Computed values

According to r²SCAN, triclinic Ga₄Pb₃MgO₁₀ (P1) has a cell volume per atom of 15 Å³ per atom.